Calculated properties

barium silver tin telluride (BaAg2SnTe4) (I222, #23) by r2SCAN+rVV10 -> mean net atomic charge of Ag from Bader analysis 0.14 e, mean net atomic charge of Ba from Bader analysis 1.45 e, mean net atomic charge of Sn from Bader analysis 0.81 e, mean net atomic charge of Te from Bader analysis -0.63 e
Eu2NiRhIn4 intermetallic (Amm2, #38) by DFT-r2SCAN -> mean net atomic charge of Eu from Bader analysis 1.25 e, mean net atomic charge of Ni from Bader analysis -0.77 e, mean net atomic charge of Rh from Bader analysis -1.16 e, mean net atomic charge of In from Bader analysis -0.14 e
rubidium thallium zinc chloride (RbTl2ZnCl5) (I4/mcm, #140) by r2SCAN+rVV10 -> mean net atomic charge of Rb from Bader analysis 0.88 e, mean net atomic charge of Tl from Bader analysis 0.75 e, mean net atomic charge of Zn from Bader analysis 1.16 e, mean net atomic charge of Cl from Bader analysis -0.71 e
Hf5Rh2In4 intermetallic (Pbam, #55) by DFT-r2SCAN -> mean net atomic charge of Hf from Bader analysis 1.26 e, mean net atomic charge of Rh from Bader analysis -1.83 e, mean net atomic charge of In from Bader analysis -0.66 e
La3GaSn2 intermetallic (Pnma, #62) by DFT-r2SCAN -> mean net atomic charge of La from Bader analysis 1.28 e, mean net atomic charge of Ga from Bader analysis -0.88 e, mean net atomic charge of Sn from Bader analysis -1.47 e
Sr2CaMg5 intermetallic (I4/mmm, #139) by DFT-r2SCAN -> mean net atomic charge of Sr from Bader analysis 1.13 e, mean net atomic charge of Ca from Bader analysis 1.15 e, mean net atomic charge of Mg from Bader analysis -0.68 e
Cs3Nb2AsSe11 (Cc, #9) by r2SCAN+rVV10 -> mean net atomic charge of Cs from Bader analysis 0.81 e, mean net atomic charge of Nb from Bader analysis 1.73 e, mean net atomic charge of As from Bader analysis 0.44 e, mean net atomic charge of Se from Bader analysis -0.57 e
Li5CrBr2Cl6 (Cmmm, #65) by r2SCAN+U -> mean net atomic charge of Li from Bader analysis 0.91 e, mean net atomic charge of Cr from Bader analysis 1.61 e, mean net atomic charge of Br from Bader analysis -0.69 e, mean net atomic charge of Cl from Bader analysis -0.80 e
FeAgAl2 intermetallic (P4/mmm, #123) by DFT-r2SCAN -> mean net atomic charge of Fe from Bader analysis -2.09 e, mean net atomic charge of Ag from Bader analysis -0.94 e, mean net atomic charge of Al from Bader analysis 1.52 e
Ti5MnRu6 (Immm) by DFT-r2SCAN -> mean net atomic charge of Ti from Bader analysis 1.45 e, mean net atomic charge of Mn from Bader analysis 0.61 e, mean net atomic charge of Ru from Bader analysis -1.31 e
rhodium platinum silicide (Rh3PtSi2) (Pmc2_1, #26) by DFT-r2SCAN -> mean net atomic charge of Rh from Bader analysis -0.54 e, mean net atomic charge of Pt from Bader analysis -0.63 e, mean net atomic charge of Si from Bader analysis 1.13 e
palladium indium arsenide (Pd3In2As) (Cmcm, #63) by DFT-r2SCAN -> mean net atomic charge of Pd from Bader analysis -0.43 e, mean net atomic charge of In from Bader analysis 0.65 e, mean net atomic charge of As from Bader analysis -0.01 e
MgCr3O(PO4)3 (P21/m) by r2SCAN+U -> mean net atomic charge of Mg from Bader analysis 1.81 e, mean net atomic charge of Cr from Bader analysis 1.96 e, mean net atomic charge of P from Bader analysis 3.89 e, mean net atomic charge of O from Bader analysis -1.49 e
C7H6F2 (P2_1/c, #14) by r2SCAN+rVV10 -> mean net atomic charge of C from Bader analysis 0.13 e, mean net atomic charge of H from Bader analysis 0.08 e, mean net atomic charge of F from Bader analysis -0.68 e
SrAgSb (P63/mmc) by r2SCAN+rVV10 -> mean net atomic charge of Sr from Bader analysis 1.44 e, mean net atomic charge of Ag from Bader analysis -0.39 e, mean net atomic charge of Sb from Bader analysis -1.05 e
NiRhPdPt (I-4m2) by DFT-r2SCAN -> mean net atomic charge of Ni from Bader analysis 0.37 e, mean net atomic charge of Rh from Bader analysis 0.07 e, mean net atomic charge of Pd from Bader analysis -0.06 e, mean net atomic charge of Pt from Bader analysis -0.39 e
ErMn2Ge2 (I4/mmm) by DFT-r2SCAN -> mean net atomic charge of Er from Bader analysis 1.63 e, mean net atomic charge of Mn from Bader analysis 0.39 e, mean net atomic charge of Ge from Bader analysis -1.21 e
ZrTi3Ir4 intermetallic (P4/mmm, #123) by DFT-r2SCAN -> mean net atomic charge of Zr from Bader analysis 1.66 e, mean net atomic charge of Ti from Bader analysis 1.52 e, mean net atomic charge of Ir from Bader analysis -1.55 e
ZrRh2 intermetallic (C2/m, #12) by DFT-r2SCAN -> mean net atomic charge of Zr from Bader analysis 1.67 e, mean net atomic charge of Rh from Bader analysis -0.84 e
Cd3V4(PO4)6 (P-1, #2) by r2SCAN+U -> mean net atomic charge of Cd from Bader analysis 1.45 e, mean net atomic charge of V from Bader analysis 2.04 e, mean net atomic charge of P from Bader analysis 3.88 e, mean net atomic charge of O from Bader analysis -1.49 e
gadolinium ruthenium iridium boride (Gd2Ru2Ir3B4) (Fmmm, #69) by DFT-r2SCAN -> mean net atomic charge of Gd from Bader analysis 1.66 e, mean net atomic charge of Ru from Bader analysis -0.19 e, mean net atomic charge of Ir from Bader analysis -0.91 e, mean net atomic charge of B from Bader analysis -0.05 e
Sr3Ag2Zn2 (C2/m) by DFT-r2SCAN -> mean net atomic charge of Sr from Bader analysis 1.31 e, mean net atomic charge of Ag from Bader analysis -1.23 e, mean net atomic charge of Zn from Bader analysis -0.73 e
platinum silver antimonide (Pt6AgSb) (Fm-3m, #225) by DFT-r2SCAN -> mean net atomic charge of Pt from Bader analysis -0.25 e, mean net atomic charge of Ag from Bader analysis 0.33 e, mean net atomic charge of Sb from Bader analysis 1.14 e
titanium aluminum germanide (Ti6AlGe) (P-6m2, #187) by DFT-r2SCAN -> mean net atomic charge of Ti from Bader analysis 0.54 e, mean net atomic charge of Al from Bader analysis -1.35 e, mean net atomic charge of Ge from Bader analysis -1.87 e